DFT results

An O atom (of a hydroxyl; neighbours Ga at 1.91 Å (which has 5 O), In at 2.22 Å (5 O), Ga at 2.30 Å (5 O); H at 1.022 Å; 1.02 Å from the defect) at interstitial H (charge +1; as a hydroxyl; nearest metals Ga at 2.3 Å, In at 2.5 Å, In at 2.5 Å, Ga at 2.6 Å and Ga at 2.8 Å) in amorphous multicomponent oxide with In, Ga and Zn cations in a mole ratio of 1:4:1 was studied in r2SCAN meta-GGA (remark: not checked against measurements; a learned potential made the glass; without the cell's charged background, about 0.2 eV higher per unit of positive charge; with the core hole its sign may differ), where its initial-state ΔBE(O 1s) vs. the O mean in the defect-free film equals 0.93 eV and its initial-state chemical shift of the O 1s XPS binding energy from the same atom's defect-free value equals 1.28 eV. Within r2SCAN meta-GGA, an O atom (neighbours Ga at 1.88 Å (which has 4 O), Ga at 1.89 Å (4 O), Ga at 1.98 Å (4 O); 2.21 Å from the defect) at an O vacancy (charge +2; the missing O was bonded to 1 In and 2 Ga; nearest metals Ga at 2.1 Å, Ga at 2.4 Å, In at 2.5 Å, Ga at 3.6 Å and Ga at 3.6 Å) in a-In-Ga-O (cation ratio In:Ga = 1:5) (remark: not checked against measurements; a learned potential made the glass; includes a lasting rearrangement of the glass; without the cell's charged background, about 0.2 eV higher per unit of positive charge; with the core hole its sign may differ) is found to have an initial-state ΔBE(O 1s) vs. the O mean in the defect-free film of 1.09 eV and an initial-state chemical shift of the O 1s XPS binding energy from the same atom's defect-free value of 2.12 eV. An O atom (bonded to 1 In and 2 Ga; 2.55 Å from the defect) at an O vacancy holding one H (charge +1; as H on metal; the missing O was bonded to 2 In and 2 Ga; nearest metals Ga at 1.9 Å, In at 2.3 Å, Ga at 2.4 Å, In at 2.5 Å and Ga at 3.4 Å) in a-In-Ga-O (cation ratio In:Ga = 3:1) was studied in r2SCAN meta-GGA (remark: not checked against measurements; a learned potential made the glass; the structure isn't a minimum in HSE06; includes a lasting rearrangement of the glass; without the cell's charged background, about 0.2 eV higher per unit of positive charge; with the core hole its sign may differ), where its initial-state ΔBE(O 1s) vs. the O mean in the defect-free film equals 0.49 eV and its initial-state chemical shift of the O 1s XPS binding energy from the same atom's defect-free value equals 0.34 eV. Within r2SCAN meta-GGA, an O atom (bonded to 1 In and 2 Ga; 2.93 Å from the defect) at an O vacancy holding one H (charge -1; as H on metal; the missing O was bonded to 1 In and 2 Ga; nearest metals Ga at 1.6 Å, Ga at 1.6 Å, In at 2.3 Å, In at 3.4 Å and Ga at 3.6 Å) in amorphous In-Ga oxide (In:Ga = 1:1) (remark: not checked against measurements; a learned potential made the glass; metals trap two of the electrons, and in HSE06 such forms are almost never as stable as charge +1; without the cell's charged background, about 0.2 eV higher per unit of positive charge; with the core hole its sign may differ) is found to have an initial-state ΔBE(O 1s) vs. the O mean in the defect-free film of -0.42 eV and an initial-state chemical shift of the O 1s XPS binding energy from the same atom's defect-free value of -0.22 eV. An O atom (neighbours Ga at 1.85 Å (which has 4 O), In at 2.06 Å (4 O), In at 2.10 Å (4 O); 2.82 Å from the defect) at an O vacancy with one H 3.7 Å away (charge -1; as H on metal; the missing O was bonded to 1 In and 2 Zn; the metals nearest to the vacant site are In at 1.7 Å, Zn at 1.8 Å, Zn at 1.9 Å, Zn at 2.5 Å and Zn at 3.2 Å) in low-density amorphous structure of InGaZnO₄ at 5.24 grams per cubic centimetre was studied in r2SCAN meta-GGA (remark: not checked against measurements; a learned potential made the glass; metals trap two of the electrons, and in HSE06 such forms are almost never as stable as charge +1; without the cell's charged background, about 0.2 eV higher per unit of positive charge; with the core hole its sign may differ), where its initial-state ΔBE(O 1s) vs. the O mean in the defect-free film equals 0.18 eV and its initial-state chemical shift of the O 1s XPS binding energy from the same atom's defect-free value equals 0.32 eV. Within r2SCAN meta-GGA, an O atom (bonded to 1 In and 2 Ga; to 2 In and 2 Ga without the defect; 3.41 Å from the defect) at interstitial H (charge -1; as a hydroxyl; nearest metals In at 2.5 Å, In at 2.5 Å, In at 2.5 Å, Ga at 2.9 Å and Ga at 3.1 Å) in a-In-Ga-O (cation ratio In:Ga = 1:2) (remark: not checked against measurements; a learned potential made the glass; metals trap two of the electrons, and in HSE06 such forms are almost never as stable as charge +1; includes a lasting rearrangement of the glass; without the cell's charged background, about 0.2 eV higher per unit of positive charge; with the core hole its sign may differ) is found to have an initial-state ΔBE(O 1s) vs. the O mean in the defect-free film of 0.27 eV and an initial-state chemical shift of the O 1s XPS binding energy from the same atom's defect-free value of -0.11 eV. An O atom (bonded to 3 In and 1 Zn; 3.04 Å from the defect) at an O vacancy with one H 2.8 Å away (charge -1; as H on metal; the missing O was bonded to 3 In; the metals nearest to the vacant site are In at 1.4 Å, Zn at 2.0 Å, Zn at 2.4 Å, In at 2.5 Å and Zn at 3.2 Å) in a-In-Zn-O (cation ratio In:Zn = 2:1) was studied in r2SCAN meta-GGA (remark: not checked against measurements; a learned potential made the glass; the structure isn't a minimum in HSE06; it may ionize in a larger cell; metals trap two of the electrons, and in HSE06 such forms are almost never as stable as charge +1; without the cell's charged background, about 0.2 eV higher per unit of positive charge; with the core hole its sign may differ), where its initial-state ΔBE(O 1s) vs. the O mean in the defect-free film equals 0.30 eV and its initial-state chemical shift of the O 1s XPS binding energy from the same atom's defect-free value equals 0.03 eV. Within r2SCAN meta-GGA, an O atom (bonded to 2 In and 2 Zn; 3.42 Å from the defect) at an O vacancy (charge +2; the missing O was bonded to 1 In and 3 Zn; nearest metals Zn at 2.1 Å, Zn at 2.1 Å, In at 2.5 Å, Zn at 2.8 Å and In at 3.3 Å) in amorphous In-Zn oxide (In:Zn = 1:3) (remark: not checked against measurements; a learned potential made the glass; without the cell's charged background, about 0.2 eV higher per unit of positive charge; with the core hole its sign may differ) is found to have an initial-state ΔBE(O 1s) vs. the O mean in the defect-free film of -0.11 eV and an initial-state chemical shift of the O 1s XPS binding energy from the same atom's defect-free value of -0.07 eV. An O atom (bonded to 3 Zn; to 1 Ga and 2 Zn without the defect; 1.46 Å from the defect) at interstitial H (charge -1; as a hydroxyl; nearest metals Ga at 2.4 Å, Zn at 2.5 Å, Zn at 2.5 Å, Zn at 2.7 Å and Zn at 2.7 Å) in a-Ga-Zn-O (cation ratio Ga:Zn = 1:2) was studied in r2SCAN meta-GGA (remark: not checked against measurements; a learned potential made the glass; metals trap two of the electrons, and in HSE06 such forms are almost never as stable as charge +1; includes a lasting rearrangement of the glass; without the cell's charged background, about 0.2 eV higher per unit of positive charge; with the core hole its sign may differ), where its initial-state ΔBE(O 1s) vs. the O mean in the defect-free film equals 0.19 eV and its initial-state chemical shift of the O 1s XPS binding energy from the same atom's defect-free value equals 0.39 eV. An O atom (of a hydroxyl; neighbours In at 2.12 Å (which has 6 O), In at 2.17 Å (5 O); H at 0.970 Å; 0.97 Å from the defect) at interstitial H (charge -1; as a hydroxyl; nearest metals In at 2.6 Å, In at 2.6 Å, Zn at 2.8 Å, In at 2.9 Å and Zn at 3.1 Å) in amorphous In-Ga-Zn oxide (In:Ga:Zn = 2:1:2) was studied in r2SCAN meta-GGA (remark: not checked against measurements; a learned potential made the glass; it may ionize in a larger cell; metals trap two of the electrons, and in HSE06 such forms are almost never as stable as charge +1; without the cell's charged background, about 0.2 eV higher per unit of positive charge; with the core hole its sign may differ), where its initial-state ΔBE(O 1s) vs. the O mean in the defect-free film equals 0.65 eV and its initial-state chemical shift of the O 1s XPS binding energy from the same atom's defect-free value equals 0.97 eV. Within r2SCAN meta-GGA, an O atom (bonded to 2 In and 1 Ga; 2.63 Å from the defect) at an O vacancy with one H 6.8 Å away (charge +1; as H on metal; the missing O was bonded to 2 In, 1 Ga and 1 Zn; the metals nearest to the vacant site are Zn at 1.9 Å, In at 1.9 Å, Ga at 2.3 Å, In at 2.5 Å and In at 3.4 Å) in amorphous multicomponent oxide with In, Ga and Zn cations in a mole ratio of 3:2:1 (remark: not checked against measurements; a learned potential made the glass; includes a lasting rearrangement of the glass; without the cell's charged background, about 0.2 eV higher per unit of positive charge; with the core hole its sign may differ) is found to have an initial-state ΔBE(O 1s) vs. the O mean in the defect-free film of -0.05 eV and an initial-state chemical shift of the O 1s XPS binding energy from the same atom's defect-free value of 0.15 eV. Within r2SCAN meta-GGA, an O atom (bonded to 1 In, 1 Ga and 1 Zn; to 2 In, 1 Ga and 1 Zn without the defect; 2.71 Å from the defect) at interstitial H (charge -1; as a hydroxyl; nearest metals Ga at 2.5 Å, Ga at 2.5 Å, In at 2.6 Å, In at 2.7 Å and In at 2.8 Å) in amorphous multicomponent oxide with In, Ga and Zn cations in a mole ratio of 4:1:1 (remark: not checked against measurements; a learned potential made the glass; the structure isn't a minimum in HSE06; metals trap two of the electrons, and in HSE06 such forms are almost never as stable as charge +1; without the cell's charged background, about 0.2 eV higher per unit of positive charge; with the core hole its sign may differ) is found to have an initial-state ΔBE(O 1s) vs. the O mean in the defect-free film of -0.08 eV and an initial-state chemical shift of the O 1s XPS binding energy from the same atom's defect-free value of -0.42 eV. An O atom (bonded to 1 In, 1 Ga and 2 Zn; 3.36 Å from the defect) at interstitial H (charge -1; as a hydroxyl; nearest metals Zn at 2.3 Å, Zn at 2.4 Å, Ga at 2.6 Å, Zn at 2.6 Å and In at 3.0 Å) in amorphous multicomponent oxide with In, Ga and Zn cations in a mole ratio of 1:3:6 was studied in r2SCAN meta-GGA (remark: not checked against measurements; a learned potential made the glass; metals trap two of the electrons, and in HSE06 such forms are almost never as stable as charge +1; includes a lasting rearrangement of the glass; without the cell's charged background, about 0.2 eV higher per unit of positive charge; with the core hole its sign may differ), where its initial-state ΔBE(O 1s) vs. the O mean in the defect-free film equals -0.42 eV and its initial-state chemical shift of the O 1s XPS binding energy from the same atom's defect-free value equals -0.57 eV. Within r2SCAN meta-GGA, an O atom (bonded to 1 In and 2 Ga; to 1 In, 1 Ga and 2 Zn without the defect; 1.59 Å from the defect) at an O vacancy (charge +2; the missing O was bonded to 3 Ga; nearest metals Ga at 1.9 Å, Ga at 2.1 Å, Ga at 2.4 Å, Ga at 3.3 Å and Ga at 3.3 Å) in amorphous multicomponent oxide with In, Ga and Zn cations in a mole ratio of 1:3:2 (remark: not checked against measurements; a learned potential made the glass; includes a lasting rearrangement of the glass; without the cell's charged background, about 0.2 eV higher per unit of positive charge; with the core hole its sign may differ) is found to have an initial-state ΔBE(O 1s) vs. the O mean in the defect-free film of 0.42 eV and an initial-state chemical shift of the O 1s XPS binding energy from the same atom's defect-free value of -0.07 eV. An O atom (bonded to 1 In and 2 Ga; 3.04 Å from the defect) at interstitial H (charge -1; as H on metal; nearest metals Ga at 1.7 Å, In at 2.1 Å, Zn at 3.5 Å, Ga at 3.6 Å and Ga at 3.8 Å) in amorphous multicomponent oxide with In, Ga and Zn cations in a mole ratio of 1:2:1 was studied in r2SCAN meta-GGA (remark: not checked against measurements; a learned potential made the glass; usually not the lowest form at this charge; includes a lasting rearrangement of the glass; without the cell's charged background, about 0.2 eV higher per unit of positive charge; with the core hole its sign may differ), where its initial-state ΔBE(O 1s) vs. the O mean in the defect-free film equals 0.26 eV and its initial-state chemical shift of the O 1s XPS binding energy from the same atom's defect-free value equals 0.04 eV. Within r2SCAN meta-GGA, an O atom (bonded to 4 In; 3.05 Å from the defect) at an O vacancy holding two H (charge 0; as two H on metals; the missing O was bonded to 3 In; nearest metals In at 1.8 Å, In at 2.3 Å, In at 2.4 Å, In at 3.1 Å and In at 3.3 Å) in a-In-Zn-O (cation ratio In:Zn = 5:1) (remark: not checked against measurements; a learned potential made the glass; with the core hole its sign may differ) is found to have an initial-state ΔBE(O 1s) vs. the O mean in the defect-free film of 0.26 eV and an initial-state chemical shift of the O 1s XPS binding energy from the same atom's defect-free value of 0.24 eV. An O atom (bonded to 1 Ga and 3 Zn; 3.19 Å from the defect) at an O vacancy (charge 0; the missing O was bonded to 1 Ga and 3 Zn; nearest metals Zn at 1.4 Å, Zn at 1.8 Å, Zn at 1.9 Å, Ga at 3.0 Å and Zn at 3.4 Å) in a-Ga-Zn-O (cation ratio Ga:Zn = 1:5) was studied in r2SCAN meta-GGA (remark: not checked against measurements; a learned potential made the glass; includes a lasting rearrangement of the glass; with the core hole its sign may differ), where its initial-state ΔBE(O 1s) vs. the O mean in the defect-free film equals 0.34 eV and its initial-state chemical shift of the O 1s XPS binding energy from the same atom's defect-free value equals -0.30 eV. An O atom (bonded to 1 In and 2 Zn; 3.03 Å from the defect) at interstitial H (charge -1; as a hydroxyl; nearest metals Zn at 2.5 Å, Zn at 2.5 Å, In at 2.7 Å, Zn at 2.7 Å and Zn at 2.8 Å) in amorphous multicomponent oxide with In, Ga and Zn cations in a mole ratio of 1:1:4 was studied in r2SCAN meta-GGA (remark: not checked against measurements; a learned potential made the glass; metals trap two of the electrons, and in HSE06 such forms are almost never as stable as charge +1; includes a lasting rearrangement of the glass; without the cell's charged background, about 0.2 eV higher per unit of positive charge; with the core hole its sign may differ), where its initial-state ΔBE(O 1s) vs. the O mean in the defect-free film equals -0.46 eV and its initial-state chemical shift of the O 1s XPS binding energy from the same atom's defect-free value equals 0.10 eV. An O atom (bonded to 2 Ga and 1 Zn; to 3 Ga without the defect; 2.73 Å from the defect) at an O vacancy (charge +2; the missing O was bonded to 3 Ga; nearest metals Ga at 2.1 Å, Ga at 2.6 Å, Ga at 2.7 Å, Ga at 2.9 Å and Ga at 3.8 Å) in a-Ga-Zn-O (cation ratio Ga:Zn = 5:1) was studied in r2SCAN meta-GGA (remark: not checked against measurements; a learned potential made the glass; includes a lasting rearrangement of the glass; without the cell's charged background, about 0.2 eV higher per unit of positive charge; with the core hole its sign may differ), where its initial-state ΔBE(O 1s) vs. the O mean in the defect-free film equals 0.08 eV and its initial-state chemical shift of the O 1s XPS binding energy from the same atom's defect-free value equals -0.28 eV. An O atom (bonded to 2 Ga and 1 Zn; 2.70 Å from the defect) at an O vacancy (charge 0; the missing O was bonded to 2 Ga and 1 Zn; nearest metals Ga at 1.2 Å, Ga at 1.6 Å, Zn at 2.1 Å, Zn at 2.8 Å and Ga at 3.2 Å) in a-Ga-Zn-O (cation ratio Ga:Zn = 1:1) was studied in r2SCAN meta-GGA (remark: not checked against measurements; a learned potential made the glass; with the core hole its sign may differ), where its initial-state ΔBE(O 1s) vs. the O mean in the defect-free film equals -0.05 eV and its initial-state chemical shift of the O 1s XPS binding energy from the same atom's defect-free value equals -0.12 eV. Within r2SCAN meta-GGA, an O atom (neighbours Zn at 1.94 Å (which has 3 O), Zn at 2.03 Å (4 O), In at 2.19 Å (6 O), In at 2.28 Å (6 O); 2.77 Å from the defect) at an O vacancy holding one H (charge -1; as H on metal; the missing O was bonded to 4 Zn; nearest metals Zn at 1.8 Å, Zn at 1.8 Å, Zn at 2.0 Å, Zn at 2.1 Å and Zn at 2.9 Å) in amorphous In-Zn oxide (In:Zn = 1:2) (remark: not checked against measurements; a learned potential made the glass; it may ionize in a larger cell; metals trap two of the electrons, and in HSE06 such forms are almost never as stable as charge +1; without the cell's charged background, about 0.2 eV higher per unit of positive charge; with the core hole its sign may differ) is found to have an initial-state ΔBE(O 1s) vs. the O mean in the defect-free film of 0.31 eV and an initial-state chemical shift of the O 1s XPS binding energy from the same atom's defect-free value of 0.27 eV. An O atom (bonded to 3 In; 3.64 Å from the defect) at an O vacancy (charge +2; the missing O was bonded to 2 In and 2 Zn; nearest metals Zn at 2.2 Å, In at 2.5 Å, Zn at 2.6 Å, In at 2.7 Å and Zn at 3.6 Å) in amorphous multicomponent oxide with In, Ga and Zn cations in a mole ratio of 3:1:1 was studied in r2SCAN meta-GGA (remark: not checked against measurements; a learned potential made the glass; without the cell's charged background, about 0.2 eV higher per unit of positive charge; with the core hole its sign may differ), where its initial-state ΔBE(O 1s) vs. the O mean in the defect-free film equals 0.09 eV and its initial-state chemical shift of the O 1s XPS binding energy from the same atom's defect-free value equals 0.04 eV. Within r2SCAN meta-GGA, an O atom (bonded to 4 In; 3.95 Å from the defect) at an O vacancy (charge +2; the missing O was bonded to 2 In and 2 Zn; nearest metals Zn at 2.1 Å, Zn at 2.2 Å, In at 2.3 Å, In at 2.8 Å and In at 3.3 Å) in a-In-Zn-O (cation ratio In:Zn = 1:1) (remark: not checked against measurements; a learned potential made the glass; without the cell's charged background, about 0.2 eV higher per unit of positive charge; with the core hole its sign may differ) is found to have an initial-state ΔBE(O 1s) vs. the O mean in the defect-free film of 0.23 eV and an initial-state chemical shift of the O 1s XPS binding energy from the same atom's defect-free value of 0.41 eV. Within r2SCAN meta-GGA, an O atom (bonded to 2 In and 2 Ga; 3.10 Å from the defect) at an O vacancy (charge +2; the missing O was bonded to 2 In and 1 Ga; nearest metals In at 2.2 Å, In at 2.2 Å, Ga at 2.9 Å, In at 3.1 Å and Ga at 3.2 Å) in a-In-Ga-O (cation ratio In:Ga = 2:1) (remark: not checked against measurements; a learned potential made the glass; without the cell's charged background, about 0.2 eV higher per unit of positive charge; with the core hole its sign may differ) is found to have an initial-state ΔBE(O 1s) vs. the O mean in the defect-free film of 0.28 eV and an initial-state chemical shift of the O 1s XPS binding energy from the same atom's defect-free value of 0.04 eV. Within r2SCAN meta-GGA, an O atom (bonded to 1 In and 3 Zn; to 1 In and 2 Zn without the defect; 3.79 Å from the defect) at an O vacancy (charge +2; the missing O was bonded to 2 In and 2 Zn; nearest metals Zn at 2.3 Å, Zn at 2.4 Å, In at 2.4 Å, In at 2.7 Å and Zn at 2.9 Å) in a-In-Zn-O (cation ratio In:Zn = 1:5) (remark: not checked against measurements; a learned potential made the glass; without the cell's charged background, about 0.2 eV higher per unit of positive charge; with the core hole its sign may differ) is found to have an initial-state ΔBE(O 1s) vs. the O mean in the defect-free film of 0.44 eV and an initial-state chemical shift of the O 1s XPS binding energy from the same atom's defect-free value of 0.52 eV. An O atom (bonded to 3 In and 1 Zn; 2.48 Å from the defect) at interstitial H (charge +1; as a hydroxyl; nearest metals Zn at 2.6 Å, In at 2.6 Å, In at 2.7 Å, In at 2.7 Å and In at 2.8 Å) in amorphous multicomponent oxide with In, Ga and Zn cations in a mole ratio of 5:1:3 was studied in r2SCAN meta-GGA (remark: not checked against measurements; a learned potential made the glass; without the cell's charged background, about 0.2 eV higher per unit of positive charge; with the core hole its sign may differ), where its initial-state ΔBE(O 1s) vs. the O mean in the defect-free film equals -0.05 eV and its initial-state chemical shift of the O 1s XPS binding energy from the same atom's defect-free value equals 0.03 eV. An O atom (bonded to 2 In and 2 Zn; 3.84 Å from the defect) at an O vacancy (charge +2; the missing O was bonded to 2 In and 2 Zn; nearest metals Zn at 2.1 Å, In at 2.2 Å, In at 2.3 Å, Zn at 2.4 Å and Zn at 3.2 Å) in amorphous multicomponent oxide with In, Ga and Zn cations in a mole ratio of 5:1:6 was studied in r2SCAN meta-GGA (remark: not checked against measurements; a learned potential made the glass; without the cell's charged background, about 0.2 eV higher per unit of positive charge; with the core hole its sign may differ), where its initial-state ΔBE(O 1s) vs. the O mean in the defect-free film equals -0.23 eV and its initial-state chemical shift of the O 1s XPS binding energy from the same atom's defect-free value equals 0.05 eV. An O atom (bonded to 1 Ga and 2 Zn; to 1 Ga and 3 Zn without the defect; 2.48 Å from the defect) at an O vacancy holding one H (charge -1; as H on metal; the missing O was bonded to 2 Ga and 1 Zn; nearest metals Ga at 1.7 Å, Zn at 2.0 Å, Ga at 2.5 Å, Zn at 3.0 Å and Ga at 3.1 Å) in a-Ga-Zn-O (cation ratio Ga:Zn = 2:1) was studied in r2SCAN meta-GGA (remark: not checked against measurements; a learned potential made the glass; metals trap two of the electrons; without the cell's charged background, about 0.2 eV higher per unit of positive charge; with the core hole its sign may differ), where its initial-state ΔBE(O 1s) vs. the O mean in the defect-free film equals -0.42 eV and its initial-state chemical shift of the O 1s XPS binding energy from the same atom's defect-free value equals -0.48 eV. An O atom (bonded to 2 Ga and 1 Zn; to 1 In, 2 Ga and 1 Zn without the defect; 2.65 Å from the defect) at interstitial H (charge -1; as a hydroxyl; nearest metals Ga at 2.4 Å, In at 2.5 Å, Ga at 2.7 Å, Zn at 2.7 Å and In at 2.7 Å) in amorphous multicomponent oxide with In, Ga and Zn cations in a mole ratio of 2:1:1 was studied in r2SCAN meta-GGA (remark: not checked against measurements; a learned potential made the glass; metals trap two of the electrons, and in HSE06 such forms are almost never as stable as charge +1; includes a lasting rearrangement of the glass; without the cell's charged background, about 0.2 eV higher per unit of positive charge; with the core hole its sign may differ), where its initial-state ΔBE(O 1s) vs. the O mean in the defect-free film equals 0.18 eV and its initial-state chemical shift of the O 1s XPS binding energy from the same atom's defect-free value equals 0.12 eV.